First-principles data

DFT (PBE) run on tetragonal O₄TiV (space group I4̄m2), ε_biax = +2.25% in the (110) plane finished: calculated band gap E_g = 0.0 eV